When interstitial Pt in HfZrO4 (P-1) (an ordered alloy) is calculated with r²SCAN, the Bader charge of the Pt atom (defect charge +4) is 1.42 e, the Bader charge of the Pt atom (defect charge +2) is 0.74 e, the Bader charge of the Pt atom (defect charge 0) is -0.07 e and the Bader charge of the Pt atom (defect charge -2) is -0.87 e.
When a Pt interstitial in Ge$_{4}$SeS$_{3}$ (P$\bar{1}$) (ordered phase of the alloy) is calculated with r2SCAN+rVV10, the Bader charge of the Pt atom (defect charge +2) is -0.29 e and the Bader charge of the Pt atom (defect charge 0) is -0.38 e.
When a Pt interstitial in rhombohedral Bi$_{2}$Se$_{3}$ is calculated with r2SCAN+rVV10 (remark: this charge state isn't settled), the Bader charge of the Pt atom (defect charge +2) is 0.10 e.